Simulation summary

r²SCAN gives RuAsTe [P21/c] a shear modulus of 93 GPa and a Young's modulus of 225 GPa.